Computed values

formula	space group	functional	remark	energy of formation [eV/atom]
HfTiNiSi2	I-4m2	SevenNet-l3i5 (machine-learned potential)	-	-0.68
O5SnW	Amm2, No. 38	GGA-PBE	-	-1.70
CSi15	Amm2, No. 38	GGA-PBE	-	0.09
KLaTi2O6	P4/mmm	GGA-PBE	doubtful: it includes the strain energy of another functional's geometry	-3.03
GeNi6Si5	Pmm2, No. 25	DFT-LDA	doubtful: it includes the strain energy of another functional's geometry	-0.42
CdFeO2	Pmmm, No. 47	GGA-PBE	-	-0.76
Cd2SSe	R-3m	r2SCAN meta-GGA	doubtful: it includes the strain energy of another functional's geometry	-0.67
GaNiTi	P-62m, No. 189	GGA-PBEsol	-	-0.60
GaN2Sc	R-3m, No. 166	DFT-LDA	-	-1.31
Fe2Ge2MnPt	P3m1, No. 156	GGA-PBE	doubtful: it includes the strain energy of another functional's geometry	-0.06
AgMnO4Rb3	C2/c, No. 15	PBE+U	-	-1.44
P3Sc2Y	P4/mmm, No. 123	r2SCAN meta-GGA	doubtful	-1.72
Si4Ti2VZr	Pmm2, No. 25	DFT-LDA	-	-0.51
Mo2N2TaW	P21/m, No. 11	GGA-PBE	doubtful: it includes the strain energy of another functional's geometry	-0.44
GaInNSb	P4/mmm, No. 123	DFT-LDA	-	0.55
ZrW2MoN4	P3m1	LAK	doubtful: it includes the strain energy of another functional's geometry	-0.48